DFT results

| compound | symmetry | case | functional | remark | result | measured |
|---|---|---|---|---|---|---|
| SiC₇ | P4̄3m | - | PBEsol | without LO-TO splitting | highest zone-center phonon frequency 1221 cm⁻¹ | - |
| NbWS2Se2 | P-6m2 | -1% biaxial strain in the (0001) plane | GFN1-xTB (tight binding) | - | volume 17 Å³ per atom | - |
| ordered Ga₀.₄Al₀.₆P₀.₂As₀.₈ | I4̄m2 | - | PBEsol | - | mean electron effective mass 0.14 electron masses | - |
| Mg2ScTa | Pmm2 | +1.6% biaxial strain in the (001) plane | PET-OMat-S (machine-learned potential) | - | energy relative to the unstrained cell 4.167 meV/atom; mean in-plane stress, positive in tension 1.963 GPa | - |
| zinc selenide | P6₃mc | fixed ZnS cell | SevenNet-l3i5 (machine-learned potential) | - | lowest optical phonon at the zone centre (negative if imaginary) 29.64 cm⁻¹ | - |
| Ge₂MoCrTe₆ | - | atomically thin sheet | LDA | - | electron affinity 5.1 eV | - |
| ordered In₀.₆Ga₀.₄P | R3m | - | GFN1-xTB (tight binding) | - | volume 25 Å³ per atom | - |
| tungsten carbide | P6₃mc | - | WC | - | formation energy 0.5 eV per atom | WC (α, P-6m2): formation enthalpy = -9.67 kcal/mol (298.15 K) |
| AuCu3-type YIn₃ | Pm3̄m | - | PBEsol | - | lattice constant a 4.566 Å; density 7.559 g/cm³; mean distance to the nearest neighbour 3.229 Å | a = 4.594 Å (300 K, X-ray diffraction) |
| Ga2AlSb3 | C2/m | - | PBEsol | - | volume 23 Å³ per atom | - |
| Fe₂Co₃Ni₃ | P4̄m2 | - | r2SCAN | - | density of states within about 0.2 eV of the Fermi level 0.625 states/eV per atom; spin polarisation near the Fermi level -60.13 %; largest spin moment on one atom 2.968 μB | - |
| La₃Ni₂B₂N₃ | I4/mmm | (001) in-plane biaxial strain of +2.4% | LDA | - | density of states within about 0.2 eV of the Fermi level 0.335 states/eV per atom; energy relative to the unstrained cell 12.94 meV/atom; mean in-plane stress, positive in tension 6.315 GPa | - |